Calculated properties

the elementary step cyclo[CH(SiH2)CHCHCHCH]* → C5H5* + SiH2* on hexagonal MoSi2(10-11) (Si termination) was studied in RPBE//rev-vdW-DF2 (remark: no saddle was found on the path), where its peak energy of the proposed reaction pathway with respect to the adsorbed reactant equals 0.71 eV.

Within optB88-vdW//rev-vdW-DF2, the surface reaction SiH3Br_ads → SiH3_ads + Br_ads on single-crystal Mo(111) (remark: the same calculation in rev-vdW-DF2 missed its lab check; it probably has a faster way to split; no saddle was found on the path) is found to have a peak energy of the proposed reaction pathway with respect to the adsorbed reactant of 0.00 eV and a barrier along the proposed path, relative to the gas-phase reactant of -2.01 eV.

the reaction Ru(cyclo[C(CHCH3)CHCHCHCH])(EtCp)* → Ru(EtCp)* + cyclo[C(CHCH3)CHCHCHCH]* on Ru(10-11) was studied in rev-vdW-DF2 (remark: this method missed its lab check; close to its periodic image, so may depend on the cell's size; no saddle, and the path may rise further), where its peak energy of the proposed reaction pathway with respect to the adsorbed reactant equals 1.27 eV.

Ir(111): Ir(C2H4)(acac)* -> Ir(C2H4)* + acac* (acac: acetylacetonate) was studied in rev-vdW-DF2 (remark: this method missed its lab check; no saddle, and the path may rise further), where its peak energy of the proposed reaction pathway with respect to the adsorbed reactant equals 0.54 eV.